DFT results

According to r2SCAN, Sc16AuGe11 in P-4 has a cell volume per atom of 20 Å³ per atom.
According to r2SCAN+rVV10, a B24SbAs23(21-30) slab in P31m has a specific surface energy of 1.5 J/m2.
According to r2SCAN+rVV10, ordered Rb0.5Na0.375Li0.125CaI3 in Cm has an E_f of -1.7 eV/atom.
According to r2SCAN, the (111) surface of Mo4Zn3Al8Si in P4/mmm has a specific surface energy of 1.8 J/m2.
At the r2SCAN+rVV10 level, Sc6Ge5Se18 in P-3m1 shows a B0 of 29 GPa.
According to r2SCAN, a Tc2MnPd3(0001) slab in P-62m has a specific surface energy of 1.9 J/m2.
At the r2SCAN level, a CuSn2As3(010) slab in Cc (remark: on (010), next to As and Sn) shows a kinetic barrier to dissociative adsorption of H2 gas with the r2SCAN meta-GGA of 0.5 eV, a H2 dissociated-state energy with the fragments next to each other (r2SCAN meta-GGA) of -0.58 eV and an ETS(H2 dissociation, r²SCAN) of 0.50 eV.
According to r2SCAN, WIr8Tl in Cmcm has a magnetic moment of 0.0 μ_B/atom.
According to HSE06, MgSO4 in Pnma has a calculated energy band gap of 7.8 eV.
At the r2SCAN level, a neutral Si vacancy in 27R-SiC in R3m (Si-rich) shows a defect formation enthalpy ΔHf of 7.6 eV.
According to r2SCANh, Cu16ZnGa15Se16S15At in P1 has an E_f of -0.7 eV/atom.
According to r2SCANh, behierite (TaBO4) has a calculated energy band gap of 5.0 eV.
At the r2SCAN level, PbMg2O4 in P2_1/c shows an E_f of -2.0 eV/atom.
According to HSE06, ZnAlCrS4 in P3m1 has a calculated energy band gap of 0.8 eV.
At the r2SCAN level, a NbO2(010) slab in P2_1/c shows a specific surface energy of 1.2 J/m2.
At the r2SCAN+rVV10, against HSE06's band edges level, the S_{Cl} defect in K2PbSnBr2Cl4 in P2_1/c shows a deepest defect energy level (above the VBM or below the CBM, whichever is closer) of 0.42 eV and a dopant acceptor ionisation energy from the valence-band edge of 0.42 eV.
According to r2SCAN, ordered K0.5Na0.5BaB6Se in C222_1 has a modulus of rigidity (G) of 48 GPa and an elastic modulus (E) of 118 GPa.
At the r2SCAN+D4 level, HfTiTe in P4/nmm (remark: the magnetic order is undecided) shows a maximum local magnetic moment of 0.29 μ_B, a saturation magnetic polarisation Js of 0.00 T, an abs(P(EF)) of 0.00 % and a min(E_non-FM) − EFM of -3 meV per magnetic atom.
At the r2SCAN level, a LaMgSn(102) slab in Pnma shows a work function of 3.0 eV.
According to r2SCAN, SiBCP in P3m1 has a calculated min. direct gap of 2.79 eV.
At the r2SCAN level, the (21-31) surface of Zr2Fe3Pd in R-3m shows a work function of 3.8 eV.
At the PBEsol level, LiZrNbN3 in Cmcm shows a D_calc of 6.09 g/cm3, an energy relative to the most stable decomposition products of 60 meV/atom and a density of states at the Fermi level of 0.21 per eV per atom.
At the r2SCAN+rVV10 level, Ba3GeTe5 in I4/mcm shows a magnetic moment of 0.0 μ_B/atom.
According to r2SCAN, GdTiTaO6 in P2_12_12_1 has a B0 of 189 GPa.